## cubic ordered KBr₀.₂₅Cl₀.₇₅ (#221)
HSE03 results
remark: doubtful: it includes the strain energy of another functional's geometry
enthalpy of mixing ΔH_mix from the Fm3̄m end members KCl and KBr: 7.338 meV per atom